Computed values

Compound  Symmetry  System  Functional  Electronic density of states near the Fermi level (within about 0.4 eV) [states/eV per atom]
Ag2 Al1 Ga1 Mg12  #65  -  TASK  0.314
Hf3 Ru4 Zr1  #47  neutral Zr antisite on the Ru site (next to 4 Hf and 4 Zr), cell size N_atoms = 32  HSE06  0.348
S1 Se7 Sn3 Ta1  #6  -  optB88-vdW  0.238
Al1 Au1  #187  Sn replacing Al, 1 in every 12 substituted  r2SCAN+SOC  0.264